Simulation summary

compound & symmetry & system & theory & remark & result \\
\hline
H-covered Si(001)-2×1 & - & band of the rock of SiH2 bonded to two Si (mixed with the rock of GeH2 bonded to two Si; one mode per cell) at the reacting site before the step H* + H* → H2(g) (with both atoms from the first of two neighbouring top atoms that aren't dimerised (SiH-H and GeH-H); each site atom also has an outer H), 2.4 nm² cell & DFT-PBEsol & not checked against measurements; less sure, as it couples to atoms that were held & infrared intensity (per cell, field normal to the surface) 0.0 km/mol \\
elementary step CHCHCHCHCH* → CHCHCH* + C$_2$H$_2$* on Si-terminated RhSi(011) in the MnP structure (b < a < c setting) & - & - & r²SCAN+rVV10//rev-vdW-DF2 & not checked against measurements & reaction energy (each species adsorbed separately) -0.10 eV \\
gas-phase reaction Si(NCO)4 + H2O → Si(NCO)3(OH) + HNCO & - & - & PBE0-D3(BJ) & - & magnitude of the transition state's imaginary frequency 996 cm-1; O-H distance in the transition state (breaking bond) 1.127 Å; Si-N distance in the transition state (breaking bond) 2.045 Å; N-H distance in the transition state (forming bond) 1.352 Å; Si-O distance in the transition state (forming bond) 1.766 Å \\
bare Ir(111) & - & surface Ir atom (bonded to 9 Ir, and to Si of the adsorbate; level with the adsorbate-free surface's top heavy atom; one of 2 alike) beside the adsorbed product of the step SiH2Cl* → SiH2* + Cl* (earlier: SiH2Cl2 dissociates at its bond to Cl), coverage 0.98 per nm² & r²SCAN+rVV10 & one H had left the Si atom beforehand, which the equation doesn't show; the product may have lower forms & shortest bond length Ir-Ir 2.65 Å; longest bond length Ir-Ir 2.82 Å; bond length Ir-Si (to the adsorbate) 2.30 Å \\
wurtzite GaN with Sc on 50% of the cation sites & - & (0001) film at 0% biaxial strain, one quasi-random Ga24Sc24N48 cell & HSE06 on r²SCAN+rVV10 geometries & this method missed its lab check & calculated band gap (counting any defect levels) 3.85 eV \\
single gas-phase pair of neutral He and O atoms & - & lowest of the calculated electronic states & scalar-relativistic r²SCAN & - & highest occupied orbital energy (1.2 Å apart) -8.27 eV; highest occupied orbital energy (1.3 Å apart) -7.65 eV; highest occupied orbital energy (1.4 Å apart) -7.65 eV; highest occupied orbital energy (1.5 Å apart) -7.68 eV; highest occupied orbital energy (1.6 Å apart) -7.72 eV; highest occupied orbital energy (1.8 Å apart) -7.79 eV \\
gas-phase reaction W(O)Me4 → W(O)Me3 + Me & - & - & PBE0-D3(BJ) & - & bond dissociation enthalpy at 298 K 183.6 kJ/mol; reaction entropy at 298 K and 1 bar 184 J/(mol K) \\
Mo(110)-(2×1) with 0.5 ML of O in threefold hollow sites & - & surface Mo atom (bonded to O and 10 Mo, and to P of the adsorbate; 1.1 Å below the adsorbate-free surface's top heavy atom) beside intact adsorbed PH3, surface coverage 0.89 nm⁻² & r²SCAN+rVV10 & - & bond length Mo-O 2.15 Å; shortest bond length Mo-Mo 2.60 Å; longest bond length Mo-Mo 3.25 Å; bond length Mo-P (to the adsorbate) 2.50 Å \\
HF$_2$⁻-mediated Si–N bond breaking in the Si(NH$_2$)$_2$F-NHSiH$_3$ cluster model of silicon nitride in water & - & 1 further explicit water, etchant at 1 mol/L, associative path & r²SCAN-D4/SMD//B3LYP-D4 & this method missed its lab check; in ωB97M-V/SMD it lies below a neighboring minimum, so is no barrier from that side; with so few waters the separated reactants lie too high, so the etchant seems too reactive & Gibbs energy of the second transition state relative to the separated reactants (2 H transfers, 25 °C) 1.9 kJ/mol; Gibbs energy of the fourth transition state relative to the separated reactants (H transfer, 25 °C) 7.2 kJ/mol; Gibbs energy of the sixth transition state relative to the separated reactants (Si-N breaks, 25 °C) 20.9 kJ/mol \\
Si-Si bond cleavage in SiH$_2$(OH)-SiH(SiH$_3$)$_2$ (a cluster model of silicon) by OH⁻ in aqueous solution & - & direct reaction in 1 M etchant without forming an adduct, 3 extra explicit solvent waters & ωB97M-V/SMD//B3LYP-D4 & this method missed its lab check & electronic energy of the reactant complex relative to the separated reactants -81.9 kJ/mol; electronic energy of the first transition state relative to the separated reactants (Si-O forms, Si-Si breaks and H transfer) -10.4 kJ/mol; electronic energy of the intermediate relative to the separated reactants (with the bond broken and a new group on the center) -109.5 kJ/mol; electronic energy of the second transition state relative to the separated reactants (H transfer) -79.5 kJ/mol; electronic energy of the product complex relative to the separated reactants -164.6 kJ/mol \\
BH$_3$* decomposition to BH$_2$* and H* on the (111) face of rhodium carrying 1.3 acetylacetonate groups per square nanometer & - & 1.57 nm² cell, acac: acetylacetonate & harmonic transition-state theory on rev-vdW-DF2 & this method missed its lab check on clean surfaces' barriers; any barrier to entering the layer is left out & log10 of the reaction probability per collision from the gas (300 °C, if the layer doesn't block it) 0.0 \\
Nb & Im-3m & free-standing 0.47 nm thick (110) film, 2 atomic layers, 300 K, current along [001] & RPBE on rescaled r²SCAN geometries & not checked against measurements & ballistic conductance per width 12.6 G₀/nm; ballistic conductance per cross-sectional area 2.07 ×10¹⁵ S/m²; ratio to the bulk's ballistic conductance per area 1.09; ratio to the bulk's conductivity (at the same constant relaxation time) 1.07 \\
ScAl7N8 & Cm & Cr on Sc's site, an ordered alloy & DFT (r2SCAN) & - & local moment on the Cr atom (charge +2, in its PAW sphere) 1.05 μB; local moment on the Cr atom (charge +1, in its PAW sphere) 1.83 μB; local moment on the Cr atom (charge 0, in its PAW sphere) 2.49 μB; local moment on the Cr atom (charge -1, in its PAW sphere) 3.05 μB; local moment on the Cr atom (charge -2, in its PAW sphere) 3.44 μB \\
sphalerite-structure GaN:Sc (66.7 at.% of cations) & - & stress-free, Sc$_{32}$Ga$_{16}$N$_{48}$ SQS supercell, one configuration & DFT (r2SCAN) & not checked against measurements & energy relative to the wurtzite phase 167.0 meV per formula unit \\
gas-phase dissociative ionization e⁻ + Ni(MeCp)(OH) → Ni(MeCp)⁺ + OH + 2 e⁻ & - & - & PBE0-D3(BJ)//ωB97X-D3(BJ) & not checked against measurements; a ground state's spin is unsure & thermochemical threshold energy at 0 K 10.64 eV \\
Rh on Zr's site in amorphous Zr41Si11N48 & - & mean over sites & PBEsol on r²SCAN geometries & not checked against measurements; a learned potential made the glass & substitution energy (against bulk Rh and bulk Zr) 3.06 eV \\
reaction of adsorbed HCl with adsorbed O to give adsorbed OH and adsorbed Cl on the (111) surface of NiSi terminated by both Ni and Si & - & - & r²SCAN+rVV10//rev-vdW-DF2 & the same calculation in rev-vdW-DF2 missed its lab check & activation barrier from the separately adsorbed reactants 0.01 eV \\
monoclinic HfO$_2$ & P2$_1$/c & complex of interstitial oxygen and interstitial oxygen, charge -1, spin 1/2, about C1 symmetry, nucleus: O with 1 O at 1.46 Å and 3 Hf at 2.17 to 2.79 Å, part of the defect, 4.48 Å from the atom with the most spin & hybrid DFT (HSE06) & this charge is never the stable one & principal ¹⁷O hyperfine value (smallest in size) -0.10 MHz; principal ¹⁷O hyperfine value (middle in size) 0.11 MHz; principal ¹⁷O hyperfine value (largest in size) 0.21 MHz; core-polarization part of the isotropic ¹⁷O hyperfine coupling 0.02 MHz \\
bare NiAl(110) & - & surface Al atom (bonded to 6 Ni and 2 Al, and to Cl of the adsorbate; 0.2 Å above the adsorbate-free surface's top heavy atom; one of 2 alike) beside intact adsorbed AlCl3, coverage 1.08 per nm² & r²SCAN ΔSCF on r²SCAN+rVV10 geometries & its lab check passed, but had no case like this; its calibration, in a metal, may not carry over & core-level Al 2p3/2 binding energy (from the Fermi level, calibrated to one measured line) 72.89 eV \\
Pd$_2$Be & I4/mmm & - & r²SCAN+SOC & not checked against measurements & Fermi surface area summed over both spins 33.4 Å⁻²; mean Fermi velocity 9.39 ×10⁵ m/s; density of states at the Fermi level 0.294 states/(eV atom) \\
β-Ga$_2$O$_3$ & - & chromium substitutional on gallium, uncharged, at the octahedral gallium position, 3 unpaired e⁻, 1×10²⁰ defects per cm³ & PBEsol (partly with r²SCAN force constants) + T-matrix and Boltzmann transport & the same calculation in r2SCAN missed its lab check; leaves out scattering by the defect's spin or reorientation & mean phonon-defect scattering rate from the mass change alone (1.5 THz) 0.031 ns⁻¹; mean phonon-defect scattering rate from the mass change alone (2 THz) 0.12 ns⁻¹; mean phonon-defect scattering rate from the mass change alone (3 THz) 0.51 ns⁻¹; mean phonon-defect scattering rate from the mass change alone (4 THz) 4.1 ns⁻¹; mean phonon-defect scattering rate from the mass change alone (6 THz) 6.1 ns⁻¹ \\
alpha-Al2O3 & R-3c & F on O's site next to a vacancy of Al, charge 0, spin 1, about C1 symmetry, nucleus: O with 4 Al at 1.86 to 2.07 Å, 2.28 Å from the atom with the most spin & PBEsol on HSE06 geometries & - & isotropic ¹⁷O hyperfine coupling a -12.0 MHz; axial ¹⁷O hyperfine coupling b (A∥ = a + 2b) -12.4 MHz; quadrupole coupling eQVzz/h of ¹⁷O 3.25 MHz; net spin on the atom (in its Voronoi cell) 0.152 electrons \\
aqueous-phase ligand exchange [Cu(H$_2$O)$_4$]⁺ + C$_3$H$_3$N$_2$⁻ → [Cu(C$_3$H$_4$N$_2$)(OH)] + 3 H$_2$O & - & ligand, in any protonation state: pyrazole & r²SCAN-D4/SMD//B3LYP-D4 with 12 explicit outer waters & the same calculation in ωB97M-V/SMD missed its lab check; the method's mean absolute error on like measurements is 1.9 log units & log10 of the binding constant at 25 °C 11.7 \\
the aqueous oxidation of the Si-Si bond of SiH-Si under the dimer of a nine-atom cage cut from Si(100) and capped with H (a cluster model of silicon) by H2O2 & - & 3 further explicit waters, etchant at 1 mol/L, multistep oxidation & ωB97M-V/SMD//B3LYP-D4 & this method missed its lab check; in ωB97M-V/SMD it lies below a neighboring minimum, so is no barrier from that side & Gibbs energy of the first transition state relative to the separated reactants (Si-O forms and 2 H transfers, 25 °C) 95.6 kJ/mol \\